Simulation summary

derived from G0W0@r²SCAN (with r²SCAN's spin-orbit coupling added) predicts that MgCdSn2P4 in I-4, #82 has a calculated distance of the quasiparticle gap (G₀W₀ with SOC) from 1.7 eV of 0.02 eV.

derived from G0W0@r²SCAN (with r²SCAN's spin-orbit coupling added) gives RbSnAs in P63mc, #186 a calculated distance of the quasiparticle gap (G₀W₀ with SOC) from 1.7 eV of 0.58 eV.

derived from G0W0@r²SCAN (with r²SCAN's spin-orbit coupling added) predicts that BaGaSiH in P3m1 has a calculated distance of the quasiparticle gap (G₀W₀ with SOC) from 1.7 eV of 0.63 eV.

derived from G0W0@r²SCAN (with r²SCAN's spin-orbit coupling added) predicts that Cs2SeI6 in Fm-3m has a calculated distance of the quasiparticle gap (G₀W₀ with SOC) from 1.7 eV of 0.12 eV.